Compound, Space group, Method, Volume [A^3/atom]
Be3HgTe4, No. 215, SCAN+rVV10, 25